Computed values

Compound & Symmetry & System & Functional & Remark & Result \\
\hline
FePd2Ni6 & No. 12 & (010)-oriented surface, 5.3 Å film & r2SCAN & - & mean distance to the closest neighbouring atom 2.446 Å; film thickness measured between the outermost atomic centers 3.741 Å; shortest nearest-neighbor distance 2.387 Å \\
ZrCrNi4 & No. 216 & neutral Ni-on-Cr antisite, 24-atom cell & PBEsol+DMFT & not the ground state & largest persistent d-electron local moment in the paramagnet 4.111 μ_B; highest instantaneous on-site magnetic moment of the d electrons 4.232 μ_B \\
TaW3S7Se & Cm & neutral W interstitial, 24-atom cell, from the pure elements & r2SCAN+D3(BJ) & doubtful: the cells may differ in a second way, such as a distortion that only some of them made, so their differences needn't come from the stated change & E_f 1.54 eV \\
delafossite YCuO2 & No. 166 & Cd at the Cu position, 1 in 7 & LDA & doubtful & total spin moment ms of the cell 0.472 μ_B; largest atomic spin magnetic moment 0.091 μ_B \\